DFT results

DFT-r2SCAN run on Si2As2H7 (space group P-1, #2) finished: ΔH_f = 0.01 eV/atom
DFT-r2SCAN run on LaNi4Rh (space group Cmmm) finished: ΔH_f = -0.29 eV/atom
r²SCAN+U run on Sr7Cu16MnO24 (space group P1, #1) finished: ΔH_f = -1.51 eV/atom
r²SCAN+rVV10 run on KNa3Ga4Te8 (space group P2) finished: ΔH_f = -0.71 eV/atom